DFT results

r2SCAN predicts that a (010) slab of SrCa(CO3)2 [Pmc21] has a specific surface energy of 0.78 J m-2. r2SCAN+U+rVV10 gives the (001) surface of MgCoO2 [P4/mmm] a specific surface energy of 1.24 J m-2. r2SCAN predicts that the (001) surface of Ag2MgGeSe4 [I-4] (remark: may be polar) has a specific surface energy of 0.49 J m-2. PBEsol gives a (311) slab of CuPt5S8 [F-43m] a specific surface energy of 0.82 J m-2. r2SCAN predicts that the (0001) surface of Lu3In [P63/mmc] has a specific surface energy of 1.06 J m-2. r2SCAN predicts that the (112) surface of Hf3Zr2Si4 [P41212] has a specific surface energy of 2.22 J m-2. r2SCAN predicts that the (221) surface of DyAl3 [Pm-3m] has a specific surface energy of 1.21 J m-2. r2SCAN predicts that a (11-20) slab of La3Ir2 [R-3] has a specific surface energy of 0.79 J m-2.